L12 Pt3Fe in Pm-3m | MACE-MPA-0 (machine-learned potential) (remark: not the ground state) | lowest zone-center optical phonon frequency (negative if imaginary): 116.1 cm⁻¹
β-GaS in P63/mmc, #194, (0001) biaxial strain, ε = -1% | PBE+D3(BJ) (remark: without LO-TO splitting) | highest Γ-point phonon frequency: 376 cm⁻¹ [observed: unstrained GaS (β, P63/mmc): highest zone-centre phonon = 360.7 cm⁻¹ (298 K, A1g mode, Raman)]
ordered Ge0.25Si0.75 in P3m1, #156, (10-10) biaxial strain, ε = +1% | GFN1-xTB (tight binding) | lowest zone-center optical phonon frequency (negative if imaginary): 79.08 cm⁻¹
ordered InAs0.5P0.5 in P-4m2, #115, (001) biaxial strain, ε = +2.4% | LDA (remark: without LO-TO splitting) | highest Γ-point phonon frequency: 297 cm⁻¹
chalcopyrite CuInSe2 in I-42d, #122, (001) biaxial strain, ε = +2% | PBEsol | strain energy Es: 3.460 meV per atom | half-trace of the in-plane stress tensor (compression negative): 1.183 GPa
Li3Mn8O16 in P-4m2, #115 | PBE+U | unit cell dimension a: 5.993 angstrom | unit cell dimension c: 8.165 angstrom
ordered In0.75Ga0.25Te0.5Se0.5 in F222, #22, at p = 4.5 GPa | r2SCAN | V/N: 26 A^3/atom
GdBi in Fm-3m, #225, (111) biaxial strain, ε = +0.8% | PBEsol (remark: doubtful: the average over energy may be far from the value at the Fermi level itself, and can even change the other way) | DOS within ~0.2 eV of EF: 0.198 states/eV per atom | ⟨vF⟩: 3.935 10⁵ m/s | spin polarisation near the Fermi level: -14.03 %
PtCu3 in Pm-3m, #221 | revPBE (remark: doubtful) | ⟨vF⟩: 5.660 10⁵ m/s
BC2As in Pmm2, #25 | PET-MAD-S 1.6 (machine-learned potential) | lowest zone-center optical phonon frequency (negative if imaginary): 359.9 cm⁻¹
ordered Sn0.5Ge0.25Si0.25S2 in Cmm2, #35 | LDA | ρ_calc: 4.051 g/cm^3 | mean nearest-neighbour distance: 2.341 angstrom | unit cell dimension a: 8.202 angstrom | unit-cell parameter b: 8.239 angstrom | unit cell dimension c: 7.214 angstrom | mean radius of the first coordination shell around the sulfur site: 2.423 angstrom
Pt3PdGeSi3 in Pm, #6 | PBEsol | smallest first-neighbour distance of palladium: 2.429 angstrom | maximum distance from Pd to its first-shell neighbors: 2.963 angstrom
PbC in P63/mmc, #194 | PET-MAD-S 1.6 (machine-learned potential) | E_form: 1.9 eV/atom
Li2NbBiO6 in R-3, #148 | PBE | lowest zone-center optical phonon frequency (negative if imaginary): 116.2 cm⁻¹ | mean clamped-ion dielectric constant: 6.966 | orientationally averaged refractive index in the long-wavelength limit: 2.639
SnSSe in P2/m, #10 | LDA | V/N: 23 A^3/atom
ordered In0.75Al0.25As in Pm, #6 | PBE | theoretical E_gap: 0.0 eV